Compound; Space group; Method; Formation energy [eV per atom]
As2 Hf6 Si1; P3; MACE-MPA-0 (machine-learned potential); -0.8